First-principles data

At the r2SCAN meta-GGA level, a neutral O interstitial in Ba5Sr2Au2 [P-3m1] (36-atom cell) shows a largest shift of a host atom of 0.406 Å.

According to r2SCAN meta-GGA, the neutral fluorine interstitial in orthorhombic As3Cs2 [Fmmm] (30-atom supercell) has a largest shift of a host atom of 0.317 Å.

At the r2SCAN meta-GGA level, neutral interstitial tellurium in trigonal MnO6RaTe [P312] (27-atom supercell) shows a largest shift of a host atom of 0.332 Å.

At the rVV10 level, the neutral hydrogen interstitial in monoclinic ordered MoVSe3.5Te0.5 [Cm] (24-atom supercell) shows a largest shift of a host atom of 0.090 Å.

According to GGA-PBEsol, a neutral vacant hafnium site (14-fold site) in trigonal As2Hf6Mn [P31m] (27-atom supercell) has a largest shift of a host atom of 0.327 Å.

According to r2SCAN meta-GGA, the neutral nitrogen interstitial in cubic Fe4LaO12Sr3 [Im-3m] (40-atom supercell) has a largest shift of a host atom of 0.359 Å.

According to r2SCAN meta-GGA, a neutral vacant rubidium site in monoclinic Cl4F2OsRb2 [C2/m] (36-atom supercell) has a largest shift of a host atom of 0.358 Å.

According to GGA-PBEsol, neutral interstitial silver in tetragonal potassium tetrafluoroargentate [I4/mcm] (24-atom supercell) has a largest shift of a host atom of 0.260 Å.

According to r2SCAN meta-GGA, the neutral carbon interstitial in hexagonal B4ScY [P6/mmm] (24-atom supercell) has a largest shift of a host atom of 0.444 Å.

According to r2SCAN meta-GGA, neutral interstitial carbon in orthorhombic C4TaTi3 [Cmmm] (32-atom supercell) (remark: doubtful: the result may have an error that comes from the set-up or the analysis) has a largest shift of a host atom of 1.586 Å.

According to r2SCAN meta-GGA, the neutral nitrogen interstitial in triclinic Al5Ti2 [P-1] (28-atom supercell) has a largest shift of a host atom of 0.116 Å.

According to r2SCAN meta-GGA, the neutral oxygen interstitial in orthorhombic Ba4Ni [Fdd2] (30-atom supercell) has a largest shift of a host atom of 0.414 Å.

According to r2SCAN+rVV10, a neutral Cu interstitial in Ge8SSe7 [Cm] (32-atom cell) has a largest shift of a host atom of 0.735 Å.

At the r2SCAN meta-GGA level, neutral interstitial zinc in tetragonal ScY2Zn [P4mm] (32-atom supercell) shows a largest shift of a host atom of 0.491 Å.

At the r2SCAN meta-GGA level, a neutral Cl interstitial in Cs4Au2HCl [P2/m] (32-atom cell) shows a largest shift of a host atom of 5.044 Å.

At the r2SCAN meta-GGA level, neutral interstitial sodium in rhombohedral Cl6InNa3 [R-3] (30-atom supercell) shows a largest shift of a host atom of 0.560 Å.

At the r2SCAN meta-GGA level, the neutral lithium interstitial in monoclinic ordered Sn0.1875Si0.8125 [Cm] (32-atom supercell) shows a largest shift of a host atom of 0.115 Å.

According to r2SCAN meta-GGA, the neutral krypton interstitial in monoclinic BaK2S4Th [P2/m] (32-atom supercell) has a largest shift of a host atom of 0.545 Å.

According to r2SCAN meta-GGA, neutral interstitial iridium in monoclinic AsIrTe [P21/c] (24-atom supercell) has a largest shift of a host atom of 0.347 Å.

At the HSE06 hybrid DFT level, a neutral vacant oxygen site (site 6 of 7) in triclinic BaCuO7P2 [P-1] (44-atom supercell) shows a largest shift of a host atom of 0.280 Å.

At the r2SCAN meta-GGA level, a neutral lanthanum antisite on the calcium site in tetragonal As3Ca2La4N2 [I4/mmm] (33-atom supercell) shows a largest shift of a host atom of 0.261 Å.

At the r2SCAN meta-GGA level, a neutral La vacancy (14-fold site) in La3Pd [Cmcm] (24-atom cell) shows a largest shift of a host atom of 0.304 Å.

At the GGA-PBEsol level, neutral interstitial uranium in tetragonal uranium diantimonide [P4/nmm] (24-atom supercell) shows a largest shift of a host atom of 0.421 Å.

At the r2SCAN meta-GGA level, neutral interstitial sodium in monoclinic NaSe8Ti5 [C2/m] (28-atom supercell) shows a largest shift of a host atom of 1.414 Å.

According to HSE06 hybrid DFT, neutral interstitial barium in trigonal ordered Ba0.5Sr0.5Al2O4 [P-31m] (42-atom supercell) has a largest shift of a host atom of 3.042 Å.

At the r2SCAN meta-GGA level, a neutral vacant manganese site in hexagonal IrMn3Nb2 [P63/mmc] (36-atom supercell) (remark: doubtful) shows a largest shift of a host atom of 0.170 Å.

According to r2SCAN meta-GGA, neutral interstitial nitrogen in tetragonal LaN2Rh2Sr [P-4m2] (24-atom supercell) has a largest shift of a host atom of 0.146 Å.

According to r2SCAN meta-GGA, neutral interstitial strontium in tetragonal GeIn7Sr2 [P-4m2] (30-atom supercell) has a largest shift of a host atom of 0.927 Å.

At the r2SCAN meta-GGA level, neutral interstitial arsenic in tetragonal ordered In0.75Ga0.25As [P-4m2] (32-atom supercell) shows a largest shift of a host atom of 1.274 Å.

According to r2SCAN meta-GGA, the neutral fluorine interstitial in triclinic CdGa2Se2Te2 [P1] (35-atom supercell) has a largest shift of a host atom of 0.527 Å.

At the r2SCAN meta-GGA level, the neutral hydrogen interstitial in tetragonal AuGa2SrZn [I-4m2] (25-atom supercell) shows a largest shift of a host atom of 0.237 Å.

At the r2SCAN meta-GGA level, a neutral vacant selenium site (7-fold site) in monoclinic Cs2Pb2Se4Sr [C2/m] (27-atom supercell) shows a largest shift of a host atom of 0.275 Å.